According to r2SCAN+rVV10, monoclinic C2NaPtRb (P21/m) has a volume of 21.5 Å³/atom.

According to DFT (r2SCAN), Eu3(AsO4)2 (R-3m) has a volume of 13.8 Å³/atom.

At the r2SCAN+rVV10 level, triclinic Br3Cl4MoOW (P1) shows a volume of 28.2 Å³/atom.

At the DFT (PBE) level, rhombohedral AlB4O12Sc3 (R32) shows a volume of 10.4 Å³/atom.

At the r2SCAN+rVV10 level, cubic Cl6Rb2Re (Fm-3m) shows a volume of 26.8 Å³/atom.

At the DFT (PBE) level, orthorhombic Ga5Y3 (Fdd2) shows a volume of 22.6 Å³/atom.

According to DFT (r2SCAN), tetragonal As2CaFe4 (P42/mnm) has a volume of 15.6 Å³/atom.

At the r2SCAN+U level, orthorhombic Mn7O9Pb2 (Imm2) shows a volume of 15.3 Å³/atom.